Simulation summary

Compound  Space group  System  Functional  Remark  ΔE<sub>f</sub> [eV]
Si<sub>6</sub>TiVW  P2, no. 3  neutral W vacancy defect (Va<sub>W</sub>), relative to the pure elements, supercell of 36 atoms  PBEsol  -  3.1
Ba<sub>6</sub>InMg<sub>2</sub>  Fmmm, no. 69  neutral Ba vacancy defect (Vac<sub>Ba</sub>) (next to 9 Ba, 2 In and 2 Mg), relative to the pure elements, supercell of 27 atoms  LDA  doubtful: it includes the strain energy of another functional's geometry  2.1
Ga<sub>2</sub>Sc<sub>5</sub>Si  Fmmm, no. 69  neutral antisite Sc on the Ga sublattice (Sc<sub>Ga</sub>), relative to the pure elements, supercell of 32 atoms  r²SCAN+SOC  doubtful: it includes the strain energy of another functional's geometry  3.2
ordered HfS<sub>0.75</sub>Se<sub>0.75</sub>Te<sub>0.5</sub>  P1, no. 1  neutral S vacancy defect (Vac<sub>S</sub>) (site 3 of 3), relative to the pure elements, supercell of 24 atoms  r²SCAN+D3(BJ)  -  4.8
Zr2Nb2C3  R-3m  neutral Nb-on-Zr antisite, 28-atom cell, from the pure elements  r²SCAN+SOC  -  0.3
Ca<sub>2</sub>Ni<sub>4</sub>P<sub>3</sub>Zn  P-4m2, no. 115  neutral antisite P on the Ni sublattice (P<sub>Ni</sub>) (site 1 of 3), relative to the pure elements, supercell of 30 atoms  LDA  doubtful: it includes the strain energy of another functional's geometry  1.6
CuIn<sub>5</sub>S<sub>4</sub>Se<sub>4</sub>  P-42m, no. 111  neutral In vacancy defect (Vac<sub>In</sub>) (next to 2 S and 2 Se), relative to the pure elements, supercell of 28 atoms  MACE-MPA-0 (machine-learned potential)  -  3.6
ordered Sn<sub>0.75</sub>Ge<sub>0.25</sub>O<sub>2</sub>  Immm, no. 71  neutral Li at an interstitial site (Li<sub>i</sub>), relative to the pure elements, supercell of 24 atoms  HSE06  doubtful: it includes the strain energy of another functional's geometry  -0.2